Computed values

1. Cu1 Nb1 Ru1 [P63/mmc, hexagonal]: WC electronic density of states near the Fermi level (within about 0.2 eV) 0.702 states/eV per atom
2. D022 tantalum trialuminide, (100) in-plane biaxial strain of -1.5%: DFT-PBEsol electronic density of states near the Fermi level (within about 0.2 eV) 0.163 states/eV per atom, ⟨v_F⟩ 3.345 10⁵ m/s, total energy per atom referenced to zero strain 6.550 meV atom⁻¹, mean in-plane stress (negative in compression) -4.594 GPa